| formula | symmetry | case | experiment | method | result |
|---|---|---|---|---|---|
| BaMg2NiGa | P4/mmm, no. 123 | - | - | r2SCAN | principal EFG component Vzz at the Ba site 0.50 ×10²¹ V/m²; ηQ(Ba) 0.00; unsigned quadrupole coupling constant (QCC) of Ba 2.88 MHz; max. NQR freq. (Ba) 1.44 MHz; principal EFG component Vzz at the Mg site -3.61 ×10²¹ V/m²; ηQ(Mg) 0.25 |
| TaIrAl2 | P4/mmm, no. 123 | - | - | r2SCAN | unsigned quadrupole coupling constant (QCC) of Ir 269 MHz; max. NQR freq. (Ir) 134 MHz |
| Ca2CoRuO6 | P-1, no. 2 | - | - | r²SCAN+U | B/G 2.44; longitudinal sound velocity vL 7.29 km/s; transverse acoustic velocity 3.75 km/s; Debye velocity 4.20 km/s; θ_Debye 558 K; minimum lattice thermal conductivity 1.6 W m⁻¹ K⁻¹ |
| MnRuP | Pm, no. 6 | - | - | r2SCAN | net magnetic moment μ 0.00 μ_B/atom |
| Fe8Co2Ge | C2/m, no. 12 | - | - | r²SCAN with spin–orbit coupling | magnetic anisotropy constant K 1.51 MJ/m³; anisotropy energy E_ani 0.12 meV per magnetic atom; μ₀H_K 1.7 T; hardness parameter κ 0.61; upper limit of the energy product 1003 kJ/m³ |
| Cu2HgSiTe3Se | Cm | - | - | r²SCAN+rVV10 | RMS atomic displacement (Cu, a axis, 298 K) 0.131 angstrom; Cu rms displacement from equilibrium along b, ⟨u_b²⟩^(1/2), at 298 K 0.132 angstrom; root-mean-square displacement of copper along the c axis at 298 K 0.137 angstrom; RMS atomic displacement (Hg, a axis, 298 K) 0.168 angstrom; Hg rms displacement from equilibrium along b, ⟨u_b²⟩^(1/2), at 298 K 0.138 angstrom; root-mean-square displacement of mercury along the c axis at 298 K 0.149 angstrom |
| Ca4YO(BO3)3 (calcium yttrium oxoborate) | Cm, no. 8 | 300 K | thermal conductivity = 3.01 W/(m K) (single crystal, along Z, 293 K, along dielectric axis Z) | r2SCAN | κph 2.0 W m⁻¹ K⁻¹; phonon thermal conductivity of the isotopically pure crystal 2.0 W m⁻¹ K⁻¹; κph with boundary scattering for 100 nm grains 1.8 W m⁻¹ K⁻¹; phonon thermal diffusivity Dph 0.85 mm²/s; Cv-weighted anharmonic phonon linewidth as % of frequency 4.3 |
| Fe2PtAu | Pmmm, no. 47 | - | - | r²SCAN with spin–orbit coupling | μ_orb of Fe (spins ∥ b) 0.066 μ_B; μ_orb of Pt (spins ∥ b) 0.086 μ_B; mL(Fe) with spins along the c direction 0.058 μ_B; mL(Pt) with spins along the c direction 0.083 μ_B |
| GaAs/In0.4375Al0.5625As0.0625P0.9375 heterojunction grown on GaAs(001) | - | - | - | HSE06 with spin–orbit coupling | CBO (second layer relative to the first layer) 0.178 eV |
| Y2AuSn3 | Fmmm, no. 69 | Mössbauer hyperfine parameters of 197Au | - | r2SCAN | gold quadrupole splitting Δ 1.02 mm/s; principal EFG component Vzz at the Au site 8.45 ×10²¹ V/m²; ηQ(Au) 0.92 |
| AgNiPdO4 | Imma, no. 74 | - | - | r²SCAN+U | second-order elastic constant C55 7.3 GPa |
| Ce2CrN3 | Immm, no. 71 | - | - | r²SCAN with spin–orbit coupling | orbital magnetic moment of cerium with spins along [−0.10 1 0] -0.032 μ_B; orbital magnetic moment of chromium with spins along [−0.10 1 0] -0.039 μ_B; orbital magnetic moment of cerium with spins along [1 0.08 0] -0.018 μ_B; orbital magnetic moment of chromium with spins along [1 0.08 0] -0.034 μ_B |